| formula | symmetry | functional | magnetic moment [μB per atom] |
|---|---|---|---|
| tetragonal PbF4 (lead tetrafluoride) | #88 | PBE | 0.0 |
| tetragonal Cl1 F2 V1 | #141 | r2SCAN | 0.5 |
| Fe2P-type barium chloride | - | r2SCAN | 0.0 |
| orthorhombic SrMnO3 (strontium manganite) | #62 | r2SCAN | 0.0 |
| Rb4HfS4 | P-421c | PBE | 0.0 |
| rhombohedral Cl8 Li4 Ti3 | #160 | r2SCAN | 0.0 |
| rhombohedral ordered K0.5Na0.5Br | #166 | r2SCAN+rVV10 | 0.0 |
| cubic Ga2 Np1 | #212 | r2SCAN | 0.0 |
| KNbCl6 | P-4n2 | r2SCAN+rVV10 | 0.0 |
| natisite-type lithium titanium silicate | - | PBEsol | 0.0 |
| Rb2PtI6 | P4/mnc | PBE | 0.0 |
| hexagonal Cu1 Si1 Sr1 | #194 | PBE | 0.0 |
| cubic Fe7 Sn1 | #229 | r2SCAN | 2.3 |
| orthorhombic Br8 Fe1 Nb1 | #63 | r2SCAN+rVV10 | 0.0 |
| rhombohedral Cu2 Mn3 O8 Zn1 | #166 | r2SCAN+rVV10 | 0.6 |
| cubic NaPF6 (sodium hexafluorophosphate) | #225 | r2SCAN | 0.0 |